DFT results

Within r2SCAN and r2SCAN+rVV10, orthorhombic barium phosphide (Ba5P4) (No. 62) is found to have a highest polar longitudinal frequency of 368 cm-1.